{"compound": "VMnNi6", "space_group": "Pmm2", "system": "+4.5% shear, axes [010] and [100]", "method": "GGA-PBEsol", "DOS near EF (about ±0.2 eV) [states/eV per atom]": 0.859, "spin polarization near the Fermi level [%]": 7.18, "maximum spin magnetic moment on a single atom [μB]": 2.854, "total energy per atom referenced to zero strain [meV per atom]": 4.761, "τ [GPa]": 3.114}
{"compound": "Sr2ZrNbO6", "space_group": "P4/mmm", "system": "P = 3 GPa", "method": "GGA-PBEsol", "DOS near EF (about ±0.2 eV) [states/eV per atom]": 0.206}
{"compound": "Ni4PdCuSn2", "space_group": "R-3m", "method": "GGA-PBE", "DOS near EF (about ±0.2 eV) [states/eV per atom]": 0.600}
{"compound": "HfVNb2N4", "space_group": "P2/m", "system": "under biaxial strain of -0.8% in the (100) plane", "method": "GGA-PBE", "DOS near EF (about ±0.2 eV) [states/eV per atom]": 0.535, "total energy per atom referenced to zero strain [meV per atom]": 1.816, "average in-plane stress (tensile positive) [GPa]": -3.357}
{"compound": "MgAl2", "space_group": "Fd-3m", "system": "under biaxial strain of +1.5% in the (001) plane", "method": "DFT-LDA", "DOS near EF (about ±0.2 eV) [states/eV per atom]": 0.355}
{"compound": "Li2AsCl", "space_group": "P-6m2", "system": "P = 8 GPa", "method": "GGA-PBE", "DOS near EF (about ±0.2 eV) [states/eV per atom]": 0.117}
{"compound": "A15 V3Ge", "space_group": "Pm-3n", "method": "DFT-LDA", "DOS near EF (about ±0.2 eV) [states/eV per atom]": 1.563}
{"compound": "YFe2B2", "space_group": "I4/mmm", "system": "under biaxial strain of -1.5% in the (100) plane", "method": "GGA-PBE", "DOS near EF (about ±0.2 eV) [states/eV per atom]": 0.731, "spin polarization near the Fermi level [%]": -43.64, "maximum spin magnetic moment on a single atom [μB]": 0.711, "total energy per atom referenced to zero strain [meV per atom]": 4.830, "average in-plane stress (tensile positive) [GPa]": -4.219}
{"compound": "K2CuMnF6", "space_group": "Fm-3m", "method": "GGA-PBEsol", "DOS near EF (about ±0.2 eV) [states/eV per atom]": 0.170, "spin polarization near the Fermi level [%]": 100, "maximum spin magnetic moment on a single atom [μB]": 3.663}
{"compound": "CoAg", "space_group": "P-6m2", "system": "-3% uniaxial strain along [11-20], other dimensions held", "method": "WC", "DOS near EF (about ±0.2 eV) [states/eV per atom]": 1.113, "Fermi-surface average of vF [10⁵ m/s]": 3.092, "spin polarization near the Fermi level [%]": -73.54, "maximum spin magnetic moment on a single atom [μB]": 1.779}
{"compound": "Pt2Ge", "space_group": "P63/mmc", "system": "P = 20 GPa", "method": "DFT-LDA", "DOS near EF (about ±0.2 eV) [states/eV per atom]": 0.603}
{"compound": "AuCuNiSn", "space_group": "Pmn21", "system": "under uniaxial strain of -0.5% in the [001] direction", "method": "GGA-PBE", "DOS near EF (about ±0.2 eV) [states/eV per atom]": 0.457, "total energy per atom referenced to zero strain [meV per atom]": 0.091, "applied uniaxial stress (σ > 0 for tension) [GPa]": -0.369}